Calculated properties

dissociation of SiH2OCH(CH2N(CH3)2)(CH3)* into SiHOCH(CH2N(CH3)2)(CH3)* and H* on Cu(111); optB88-vdW//rev-vdW-DF2 (remark: not checked against measurements); reaction energy (each species adsorbed separately): 0.00 eV